With PET-OMAD-S (machine-learned potential), we obtain for ScAlN2 (scandium aluminum nitride) in No. 12 a V/N of 11.4 Å³/atom.